{"formula": "gas-phase reaction GeCl3(NHtBu) → GeCl3(NH2) + Me2C=CH2", "xc": "r²SCAN-D4//PBE0-D3(BJ)", "remark": "not checked against measurements", "single-step enthalpy barrier at 298 K [kJ mol⁻¹]": 233.1}